Simulation summary

With r²SCAN, we obtain for SrCu<sub>3</sub>Ge<sub>2</sub> [C2/m, No. 12] a cell volume per atom of 18 Å³ per atom.
With r2SCAN+rVV10, we obtain for SrAs2 [P21/m] a cell volume per atom of 25 Å³ per atom.
Calculations on monoclinic RbK₂VF₆ [P2₁/c] with r2SCAN+U yield a cell volume per atom of 17 Å³ per atom.
With r²SCAN, we obtain for hexagonal DyNi₄B [P6/mmm] a cell volume per atom of 12 Å³ per atom.
With r²SCAN, we obtain for Rb<sub>2</sub>ZrH<sub>6</sub> [Ama2, No. 40] a cell volume per atom of 15 Å³ per atom.
Calculations on LiTiVSe4 [Cm] with r²SCAN yield a cell volume per atom of 21 Å³ per atom.
With r²SCAN, we obtain for SrNb2O3(PO4)2 [R-3m] a cell volume per atom of 14 Å³ per atom.
Calculations on KLiPbF<sub>6</sub> [P-31c, No. 163] with r²SCAN yield a cell volume per atom of 16 Å³ per atom.
With r²SCAN, we obtain for La<sub>2</sub>Pd<sub>2</sub>Ag [P4/mbm, No. 127] a cell volume per atom of 24 Å³ per atom.
Calculations on Ba<sub>2</sub>CeTiO<sub>6</sub> [C2/m, No. 12] with r²SCAN yield a cell volume per atom of 15 Å³ per atom.
Calculations on Y<sub>3</sub>Ag<sub>4</sub>Sn<sub>2</sub>Si<sub>2</sub> [Immm, No. 71] with r²SCAN yield a cell volume per atom of 21 Å³ per atom.
Calculations on Ti3Co2Rh [P4/mmm] with r²SCAN yield a cell volume per atom of 14 Å³ per atom.